According to r²SCAN+rVV10, the V-Cr compound V5Cr (P63/mmc, no. 194) has a cell volume per atom of 13.2 Å³/atom.
According to EV93, the (010) surface of UTi2O6 (C2/m) (5.6 Å film) has a largest local magnetic moment (spin contribution) of 2.022 Bohr magnetons.
According to EAM (force field), a (100) slab of Ta-W-Mo compound Ta3WMo2 (Cmmm, no. 65) (4.6 Å film) has a γ_surf of 2.17 J/m^2.
At the HSE06 level, strontium manganese zirconium nitride (SrMnZrN3) (P21/m, no. 11) (remark: doubtful: it includes the strain energy of another functional's geometry) shows a ΔHf of -0.82 eV per atom.
At the HSE06+D3(BJ) level, substitutional Cd on the Al site in gold aluminum sulfide (AuAlS2) (Ibam, no. 72) (1 in 8) shows a computed largest spacing between adjacent energy levels near the Fermi level of 1.936 eV and a computed HOMO-LUMO gap of 0.000 eV.
According to PBEsol, a (100) slab of V-Ru-Ag compound VRuAg2 (P4/nmm, no. 129) (8.8 Å film) has a DOS within ~0.2 eV of EF of 0.495 states/eV per atom.
At the r²SCAN+rVV10 level, the Ca-Ni-Ga compound CaNi2Ga (P63/mmc, no. 194) shows a DOS within ~0.2 eV of EF of 0.597 states/eV per atom.
According to MACE-MPA-0 (machine-learned potential), the Ti-V-Fe compound Ti2V3Fe (R-3m, no. 166) (remark: doubtful: it relaxed to a cell whose proportions differ from the given one's by over 8%) has a ΔHf of -0.11 eV per atom.
At the r2SCAN level, substitutional Y on the Nb site in double perovskite strontium aluminum niobate (1 in 4) shows a substitution energy E_sub of 4.60 eV.
According to r2SCAN, a (110) film of Sn (elemental tin) (about 8 Å thick, with Ge for the outermost Sn) (remark: doubtful) has a DOS within ~0.2 eV of EF of 0.449 states/eV per atom.
According to GAM, sodium thallium oxide (NaTlO2) (I41/amd, no. 141) (remark: doubtful: it includes the strain energy of another functional's geometry) has a ΔHf of -0.86 eV per atom.
According to mBEEF, neutral H at an interstitial site in PtZrSe2Te2 (P-3m1, no. 164) (24-atom cell, from the pure elements) (remark: doubtful: it includes the strain energy of another functional's geometry) has an energy of formation of 1.03 eV.